Co3Si (space group I4/mmm), (100)-oriented surface, 3.5 Å slab / PBEsol+DMFT / largest screened d-shell local moment in the paramagnetic phase: 1.585 Bohr magnetons / largest instantaneous d-shell magnetic moment: 1.833 Bohr magnetons